First-principles data

crystal	system	functional	remark	result
free-standing h-BN monolayer with one hexagonal ring removed and its 6 rim atoms each terminated with one H, plus one Nb adatom	where the atom settles on the sheet	r2SCAN+rVV10	this method missed its lab check	distance from the sheet's mid-plane 0.20 Å
gas-phase dissociative electron attachment e⁻ + HfF3(NMe2) → HfF2(NMe2) + F⁻	-	ωB97M-V//ωB97X-D3(BJ)	not checked against measurements	thermochemical threshold at 0 K 3.57 eV